Simulation summary

tetragonal FeIn3 (space group P4_2/mnm) was studied in PBEsol+DMFT, where its largest long-lived d-shell local moment in the paramagnetic state equals 0.409 μB and its instantaneous d-shell moment (maximum over sites) equals 1.830 μB. Within HSE06 hybrid DFT, a monoclinic Pd5Au(0 1 0) slab (space group C2/m) (8.3 Å thick layer) (remark: doubtful) is found to have an average DOS within approximately ±0.2 eV of the Fermi level of 1.068 states/eV per atom. Within r2SCAN meta-GGA, a hexagonal Ti4InC2P(11-20) slab (space group P-6m2) (4.7 Å thick layer) is found to have a vacuum work function of 3.96 eV. Within DFT (PBEsol), a zirconium dopant on a titanium site (next to 12 Mo and 2 Ti) in orthorhombic Ti3Mo13 (space group Amm2) (1 out of 6) is found to have an average DOS within approximately ±0.4 eV of the Fermi level of 0.610 states/eV per atom. Within HSE06 hybrid DFT, a trigonal CdHgS2(11-20) slab (space group P3m1) (8.3 Å thick layer) is found to have an electron affinity χ of 4.14 eV. Within r2SCAN+SOC, monoclinic HfTa2MoC3 (space group Cm) is found to have an average DOS within approximately ±0.4 eV of the Fermi level of 0.253 states/eV per atom. A palladium dopant on a nickel site in rhombohedral CoNi2CuAl4 (space group R-3m) (1 out of 8) was studied in HSE06 hybrid DFT, where its average DOS within approximately ±0.4 eV of the Fermi level equals 0.262 states/eV per atom. Within DFT (PBEsol), Ga2Al2PAs3 (space group Pmm2) is found to have a volume per atom of 22.1 Å³/atom. Within r2SCAN meta-GGA, a rhombohedral Pd2AuSn4(10-11) slab (space group R-3m) (3.7 Å thick layer) is found to have a surface formation energy of 0.68 J m-2. Within DFT (PBEsol), a tetragonal MnGaAl2(1 0 0) slab (space group I4/mmm) (7.5 Å thick layer) is found to have a magnetization M of 0.43 Bohr magnetons per atom. Within r2SCAN meta-GGA, a neutral oxygen vacancy defect in rhombohedral Ba3SeO6 (space group R-3) (supercell of 30 atoms) is found to have a mean radial shift ⟨Δr⟩ of the defect's first neighbours (negative if inward) of -0.160 Å and a largest displacement magnitude among host-lattice atoms of 0.374 Å. Within r2SCAN+SOC, a tetragonal Ti2Pt2In(1 0 0) slab (space group P4/mbm) (7.4 Å thick layer) is found to have a vacuum work function of 4.24 eV. Within PET-OMAD-S (machine-learned potential), a tungsten dopant on a calcium site in infinite-layer CaCuO2 (1 out of 8) is found to have a substitution energy E_sub of 3.11 eV. Within DFT (PBEsol), the (100) surface of TiV2Mn (space group Immm) (7.3 Å film) is found to have a surface formation energy of 2.89 J m-2. Neutral silicon on the gold site (site 1 of 3) in tetragonal Sr2Au4ZnSi3 (space group P-4m2) (supercell of 30 atoms) was studied in DFT (PBEsol), where its average DOS within approximately ±0.4 eV of the Fermi level equals 0.379 states/eV per atom. A neutral germanium vacancy defect (site 3 of 3) in triclinic Si6CGe5 (space group P1) (36-site supercell, all Δμ = 0 relative to the elemental phases) was studied in PET-MAD-S 1.6 (machine-learned potential), where its formation enthalpy equals 2.41 eV.